## BaPdSn2 in No. 62
AM05 results
mean density of states in a window of roughly ±0.4 eV centred on EF: 0.436 states/eV per atom

## Pd9Ni2S in No. 123
r2SCAN results
mean density of states in a window of roughly ±0.4 eV centred on EF: 1.205 states/eV per atom
spin polarization around the Fermi energy: -43.15 %
maximum atom-resolved spin moment: 0.990 μ_B

## RuIr2Co in No. 47, magnetic ordering: 120° spiral
PBEsol results
remark: doubtful
mean density of states in a window of roughly ±0.4 eV centred on EF: 1.191 states/eV per atom
maximum atom-resolved spin moment: 0.068 μ_B
relative energy vs. the run started with all spins parallel: 13.17 meV per Co atom

## FePt4PdSb in P4/mmm
optPBE-vdW results
mean density of states in a window of roughly ±0.4 eV centred on EF: 0.618 states/eV per atom
maximum atom-resolved spin moment: 3.287 μ_B